Calculated properties

* Cd2HgS2Te in No. 44, (100) face, thickness t = 12.9 Å: HISS ionization potential (IP) 6.31 eV
* In2GaTeSe2 in No. 8, two-dimensional crystal, 1-layer: HISS (remark: doubtful) ionization potential (IP) 6.25 eV
* Cd3STe2 in No. 156, (11-20) face, thickness t = 11.1 Å: WC ionization potential (IP) 5.30 eV
* Pd2GeO6 in No. 12, two-dimensional crystal, 2 ML: HSEsol ionization potential (IP) 9.35 eV
* CsNaCd2Sb2 in P-3m1, (11-20) surface, 9.7 Å film: HSE06 (remark: doubtful: this k-mesh is coarse for a metal) ionization potential (IP) 3.77 eV
* ordered In0.5Al0.5As0.25Sb0.75 in No. 1, (010) face, thickness t = 11.0 Å: HSE06 ionization potential (IP) 5.11 eV
* PdNi4S8 in No. 216, (001) face, thickness t = 4.7 Å: PBEsol ionization potential (IP) 5.39 eV
* BeZn4S3Te2 in No. 160, (11-20) face, thickness t = 5.9 Å: r2SCAN ionization potential (IP) 5.72 eV